formula	symmetry	case	theory	result	measured
GeF2	P212121	-	r²SCAN+rVV10	mass density 4.02 g cm⁻³; energy above the convex hull of competing phases 21 meV per atom; cohesive energy (E_coh) 4.15 eV/atom	density = 3.64 g/cm³ (orthorhombic, 298 K), cohesive energy = 4.19 eV per atom (heats of formation)
LaBi2	I4/mmm	(101) surface	r²SCAN+rVV10	surface energy γ 0.5 J m⁻²	-